Simulation summary

HSE06 run on tetragonal Zn₅Cu₄ (space group #139) finished: calculated band gap = 0.00 eV